Simulation summary

TaNb5Ir2 in I4/mmm | DFT (PBEsol) | c33: 343.4 GPa | c44: 74.67 GPa | Poisson's ratio νH in the Hill approximation: 0.401 | isotropic aggregate VP: 4.803 km s⁻¹ | polycrystalline shear wave velocity: 1.955 km s⁻¹ | Debye temperature ΘD from the average sound velocity: 257.9 K
ZrTiCu in P4/nmm | hybrid DFT (HSE06) | c33: 168.9 GPa | c44: 66.17 GPa | Poisson's ratio νH in the Hill approximation: 0.301 | isotropic aggregate VP: 5.416 km s⁻¹ | polycrystalline shear wave velocity: 2.889 km s⁻¹ | Debye temperature ΘD from the average sound velocity: 371.5 K
scheelite ZrGeO4, at 5 GPa | DFT (PBEsol) | c33: 362.2 GPa | c44: 80.98 GPa | Poisson's ratio νH in the Hill approximation: 0.327 | isotropic aggregate VP: 7.776 km s⁻¹ | polycrystalline shear wave velocity: 3.945 km s⁻¹ | Debye temperature ΘD from the average sound velocity: 607.4 K
trigonal PtZrSe3Te in P3m1 | rVV10 | c33: 39.46 GPa | c44: 14.69 GPa | Poisson's ratio νH in the Hill approximation: 0.255
trigonal Pb3S2Se in P-3m1 | DFT (PBEsol) | c33: 82.74 GPa | c44: 49.74 GPa | Poisson's ratio νH in the Hill approximation: 0.267 | isotropic aggregate VP: 3.549 km s⁻¹ | polycrystalline shear wave velocity: 2.002 km s⁻¹ | Debye temperature ΘD from the average sound velocity: 222.2 K
rhombohedral SnNa2GeI6 in R3 | DFT (r2SCAN) | c33: 9.47 GPa | c44: 5.36 GPa | Poisson's ratio νH in the Hill approximation: 0.248 | isotropic aggregate VP: 1.742 km s⁻¹ | polycrystalline shear wave velocity: 1.008 km s⁻¹ | Debye temperature ΘD from the average sound velocity: 96.84 K
Pt2Ag2Zn in I4/mmm | DFT (PBEsol) | c33: 202.4 GPa | c44: 74.37 GPa | Poisson's ratio νH in the Hill approximation: 0.356 | isotropic aggregate VP: 4.114 km s⁻¹ | polycrystalline shear wave velocity: 1.947 km s⁻¹ | Debye temperature ΘD from the average sound velocity: 263.5 K
tetragonal PtTa7 in I4/mmm | hybrid DFT (HSE06) | c33: 305.3 GPa | c44: 98.28 GPa | Poisson's ratio νH in the Hill approximation: 0.331 | isotropic aggregate VP: 4.402 km s⁻¹ | polycrystalline shear wave velocity: 2.214 km s⁻¹ | Debye temperature ΘD from the average sound velocity: 284.7 K